DFT results

Q: What does TASK give for a Si dangling bond (backed by three O) with added O near the interface of SiO2 on Si(110) (4.3 Å into the a-SiO2 from interface 2) (remark: one site in one model; one charge is only metastable; a lower structure may be missing; the same calculation in HSE06 missed its lab check)?
A: The thermodynamic charge-state transition energy (0/-1) from the top of the silicon valence band is -0.42 eV.

Q: What does DFT-r2SCAN give for O vacancy close to the Si(001)/HfSiO4 interface (defect 7.1 Å deep in amorphous HfSiO4 from its interface (no. 1) with the top surface of (001)-oriented Si, at a site with bonds to 2 Hf and 1 Si) (remark: one site in one model; one charge is only metastable; a nearby site is lower; a lower state of another sort isn't counted; not converged with the cell's size; a lower structure may be missing; the same calculation in HSE06 missed its lab check)?
A: The thermodynamic charge-state transition energy (+2/+1) from the top of the silicon valence band is 1.56 eV.

Task: estimate the DFT-HSE06 result for a vacant Si site near the boundary between Si3N4 and a Si(111) substrate (0.7 Å inside Si, measured from interface 1, 1 N + 3 Si bonded) (remark: one site in one model; the defect moves or rebonds away from this site; includes a wider rearrangement of the stack; this method missed its lab check).
Answer: thermodynamic charge-state transition energy (+2/+1) from the top of the silicon valence band 0.45 eV, trap depth below the Si conduction band, +2/+1 transition 0.67 eV, (+2/+1) charge transition level above the VBM of amorphous Si3N4 1.94 eV and Ec − E(+2/+1), amorphous Si3N4 2.50 eV

Task: estimate the HISS result for an O vacancy near the interface of Hf0.5Zr0.5O2/SiO2 on Si(001) (1.1 Å into the amorphous Hf0.5Zr0.5O2 from interface 2, the first interface of SiO2 with Hf0.5Zr0.5O2, at a site bonded to 1 Hf + 2 Zr) (remark: one site in one model; not converged with the cell's size; a lower structure may be missing; the same calculation in HSE06 missed its lab check).
Answer: thermodynamic charge-state transition energy (+2/0) from the top of the silicon valence band 1.09 eV